Simulation summary

With rev-vdW-DF2, we obtain for trigonal Sn2ZnCdTe4 in P3m1 (biaxially strained by +1% in the (0001) plane) an energy relative to the unstrained structure of 1.062 meV per atom and a mean in-plane stress (negative in compression) of 0.531 GPa. Calculations on orthorhombic Ti3Rh2Cu2Al in Pmm2 (biaxially strained by +2.4% in the (001) plane) with MACE-MPA-0 (machine-learned potential) yield an energy relative to the unstrained structure of 6.368 meV per atom and a mean in-plane stress (negative in compression) of 2.813 GPa.